Computed values

Mg3SSe2 (space group Immm), (001) surface, 11.4 Å film | BEEF-vdW (remark: doubtful: it includes the strain energy of another functional's geometry) | surface energy: 0.7 J/m2
CdZn2STe2 (space group I-4m2), (100) surface, 6.3 Å film | PBEsol | surface energy: 0.3 J/m2
HfGeO4 (space group I41/a), (101) surface, 13.2 Å film | vdW-DF3-opt1 (remark: doubtful: it includes the strain energy of another functional's geometry) | surface energy: 1.9 J/m2
Sc3Ir2Cu (space group P4/mmm), (110) surface, 4.4 Å film | PBEsol | surface energy: 1.6 J/m2
lithium gold carbide (LiAuC2) (space group No. 187), (11-20) face, thickness t = 5.6 Å | PET-OMat-S (machine-learned potential) | surface energy: 0.2 J/m2
lanthanum palladium gallium silicide (LaPdGa2Si) (space group No. 44), (010) face, thickness t = 12.6 Å | PET-MAD-S 1.6 (machine-learned potential) | surface energy: 1.1 J/m2
(11-20) rock salt tin telluride surface, thickness t = 4.4 Å | CHGNet 0.3.0 (machine-learned potential) | surface energy: 0.1 J/m2
yttrium gallium fluoride (YGaF6) (space group No. 225), (001) face, thickness t = 16.2 Å | r2SCAN+D3(BJ)-ATM | surface energy: 0.8 J/m2
tantalum molybdenum silicide (Ta3MoSi2) (space group No. 42), (110) face, thickness t = 4.3 Å | PBEsol | surface energy: 2.5 J/m2
Zr-Au-In compound ZrAuIn (space group No. 186), (11-20) face, thickness t = 6.9 Å | HISS (remark: doubtful: it includes the strain energy of another functional's geometry) | surface energy: 1.8 J/m2
Mg-Rh-Pt-Au compound Mg4Rh2PtAu (space group No. 166), (10-10) face, thickness t = 3.8 Å | MACE-MPA-0 (machine-learned potential) | surface energy: 1.3 J/m2
(100) CHf5N4 surface (space group No. 12), thickness t = 4.6 Å | HSE06 (remark: doubtful: it includes the strain energy of another functional's geometry) | surface energy: 2.7 J/m2
Co-Ag-Cu-Al compound Co2AgCu2Al5 (space group No. 8), (010) face, thickness t = 4.0 Å | PET-OMat-S (machine-learned potential) | surface energy: 1.3 J/m2
Ba-La-Au compound BaLaAu4 (space group No. 191), (11-20) face, thickness t = 9.5 Å | MACE-MPA-0 (machine-learned potential) | surface energy: 0.6 J/m2
potassium sodium vanadium oxide (KNa2VO4) (space group No. 121), (100) face, thickness t = 8.6 Å | PET-OMat-S+D3(BJ) (machine-learned potential) | surface energy: 0.7 J/m2
strontium gold arsenide (SrAuAs) (space group No. 194), (11-20) face, thickness t = 4.5 Å | PBEsol | surface energy: 0.9 J/m2
Fe-Co-Ni compound Fe2CoNi3 (space group No. 65), (010) face, thickness t = 5.2 Å | r2SCAN+rVV10 | surface energy: 2.9 J/m2
Ru-Pt compound RuPt (space group No. 123), (110) face, thickness t = 5.7 Å | vdW-DF-cx (remark: doubtful: it includes the strain energy of another functional's geometry) | surface energy: 3.0 J/m2
Co-Ni-Cu compound CoNi3Cu2 (space group No. 31), (100) face, thickness t = 3.7 Å | HSE03 (remark: doubtful: it includes the strain energy of another functional's geometry) | surface energy: 1.6 J/m2
ZrAg4 (space group I4/m), (110) surface, 18.5 Å film | PBEsol | surface energy: 1.4 J/m2
(110) PS4Sc4 surface (space group No. 87), thickness t = 17.3 Å | HSEsol (remark: doubtful: it includes the strain energy of another functional's geometry) | surface energy: 1.2 J/m2
cobalt digermanide (CoGe2) (space group No. 12), (100) face, thickness t = 14.4 Å | r²SCAN | surface energy: 1.1 J/m2
yttrium gallium selenide (Y2Ga2Se) (space group No. 166), (11-20) face, thickness t = 6.1 Å | rSCAN (remark: doubtful: it includes the strain energy of another functional's geometry) | surface energy: 1.2 J/m2
zirconium tantalum molybdenum carbide (Zr2TaMoC4) (space group No. 160), (11-20) face, thickness t = 8.0 Å | HSE06 (remark: doubtful: it includes the strain energy of another functional's geometry) | surface energy: 3.1 J/m2
Sc2HfP2 (space group P4/mbm), (100) surface, 13.8 Å film | HSE06 (remark: doubtful: it includes the strain energy of another functional's geometry) | surface energy: 1.9 J/m2
(10-10) ClCs3F2 surface (space group No. 164), thickness t = 7.6 Å | SevenNet-l3i5 (machine-learned potential) | surface energy: 0.3 J/m2
(11-20) 15R-zinc sulfide surface, thickness t = 3.8 Å | LDA (remark: doubtful: it includes the strain energy of another functional's geometry) | surface energy: 0.5 J/m2
Ru-Cu-Al compound RuCuAl2 (space group No. 225), (110) face, thickness t = 10.5 Å | r2SCAN+SOC (remark: doubtful: it includes the strain energy of another functional's geometry) | surface energy: 1.6 J/m2
Mg2Pt3Pd8 (space group P-1), (010) surface, 5.9 Å film | HSE06 (remark: doubtful: it includes the strain energy of another functional's geometry) | surface energy: 1.6 J/m2
NaFeGe2O6 (space group C2/c), (001) surface, 7.9 Å film | r²SCAN (remark: not the ground state) | surface energy: 1.2 J/m2
titanium nickel silicide (Ti2Ni3Si4) (space group No. 164), (11-20) face, thickness t = 3.8 Å | HSE12s (remark: doubtful: it includes the strain energy of another functional's geometry) | surface energy: 1.8 J/m2
SrY4In5 (space group P4/mmm), (110) surface, 8.0 Å film | r²SCAN | surface energy: 0.8 J/m2